DFT results

At the r2SCAN level, Pd2CuIn3 (space group P4/mmm) shows an ε_2^inter(0.5 eV) of 83, an ε_2^inter(0.75 eV) of 55, an ε_2^inter(1 eV) of 28, an ε_2^inter(1.25 eV) of 19, an ε_2^inter(1.5 eV) of 15 and an ε_2^inter(2 eV) of 15. According to r2SCAN, WPt2Cu (space group P4/mmm) has an ε_2^inter(3 eV) of 22 and an ε_2^inter(5 eV) of 8.1. At the r2SCAN level, PdPt6Zn2 (space group C2/m) shows an ε_2^inter(3 eV) of 12 and an ε_2^inter(5 eV) of 5.6. According to r2SCAN, BaPd5As3 (space group Cmcm) has an ε_2^inter(0.5 eV) of 62, an ε_2^inter(0.75 eV) of 44, an ε_2^inter(1 eV) of 34, an ε_2^inter(1.25 eV) of 29, an ε_2^inter(1.5 eV) of 21 and an ε_2^inter(2 eV) of 18. According to r2SCAN, Cu3As (space group Pm-3m) has an ε_2^inter(0.5 eV) of 70, an ε_2^inter(0.75 eV) of 15, an ε_2^inter(1 eV) of 6.4, an ε_2^inter(1.25 eV) of 5.8, an ε_2^inter(1.5 eV) of 8.6 and an ε_2^inter(2 eV) of 9.0. According to r2SCAN, MnFe2 (space group I41/amd) has an ε_2^inter(0.5 eV) of 72, an ε_2^inter(0.75 eV) of 79, an ε_2^inter(1 eV) of 60, an ε_2^inter(1.25 eV) of 58, an ε_2^inter(1.5 eV) of 39 and an ε_2^inter(2 eV) of 24. According to r2SCAN, Y3BiS2 (space group P-3m1) has an ε_2^inter(3 eV) of 6.5 and an ε_2^inter(5 eV) of 6.3. According to r2SCAN+rVV10, Y4Bi3P (space group Cmmm) has an ε_2^inter(3 eV) of 14 and an ε_2^inter(5 eV) of 9.8. According to r2SCAN, HfPdSb (space group Pnma) has an ε_2^inter(0.5 eV) of 43, an ε_2^inter(0.75 eV) of 27, an ε_2^inter(1 eV) of 26, an ε_2^inter(1.25 eV) of 23, an ε_2^inter(1.5 eV) of 20 and an ε_2^inter(2 eV) of 18. At the r2SCAN+rVV10 level, La6BiAs2S3 (space group C2/m) shows an ε_2^inter(0.5 eV) of 20, an ε_2^inter(0.75 eV) of 5.8, an ε_2^inter(1 eV) of 2.7, an ε_2^inter(1.25 eV) of 1.6, an ε_2^inter(1.5 eV) of 1.5 and an ε_2^inter(2 eV) of 3.7. According to r2SCAN, Zr2Pt9Ge (space group P4/mmm) has an ε_2^inter(3 eV) of 25 and an ε_2^inter(5 eV) of 10. According to r2SCAN+U, SrEuMnO4 (space group I4mm) has an ε_2^inter(0.5 eV) of 0.79, an ε_2^inter(0.75 eV) of 0.77, an ε_2^inter(1 eV) of 1.8, an ε_2^inter(1.25 eV) of 1.9, an ε_2^inter(1.5 eV) of 1.8 and an ε_2^inter(2 eV) of 0.98. According to r2SCAN, CaMnCoSi2 (space group I-4m2) has an ε_2^inter(3 eV) of 13 and an ε_2^inter(5 eV) of 6.4. According to r2SCAN, Mg2Ga4Ge (space group I4/mmm) has an ε_2^inter(3 eV) of 22 and an ε_2^inter(5 eV) of 4.5. At the r2SCAN level, ScMgAuSn (space group Pmmm) shows an ε_2^inter(0.5 eV) of 40, an ε_2^inter(0.75 eV) of 27, an ε_2^inter(1 eV) of 21, an ε_2^inter(1.25 eV) of 17, an ε_2^inter(1.5 eV) of 19 and an ε_2^inter(2 eV) of 21. At the r2SCAN level, Y4RhCu2Zn (space group R-3m) shows an ε_2^inter(0.5 eV) of 68, an ε_2^inter(0.75 eV) of 51, an ε_2^inter(1 eV) of 24, an ε_2^inter(1.25 eV) of 15, an ε_2^inter(1.5 eV) of 10 and an ε_2^inter(2 eV) of 8.5.